Calculated properties

At the ωB97M(2)//PBE0-D3(BJ) level, the gas-phase reaction GaH2(tBu) → GaH2 + tBu (remark: not checked against measurements) shows an enthalpy of bond dissociation at 298 K of 274.2 kJ mol⁻¹.
According to ωB97M-V//PBE0-D3(BJ), the gas-phase reaction Zn(mmp)2 → Zn(mmp) + mmp (mmp: 1-methoxy-2-methyl-2-propoxo) (remark: not checked against measurements; unsure, as CCSD(T) disagrees) has an enthalpy of bond dissociation at 298 K of 402.8 kJ mol⁻¹, a ΔG_rxn at 298 K and 1 bar of 337 kJ mol⁻¹, a ΔG_rxn at 500 K and 1 bar of 290 kJ mol⁻¹ and a ΔG_rxn at 700 K and 1 bar of 244 kJ mol⁻¹.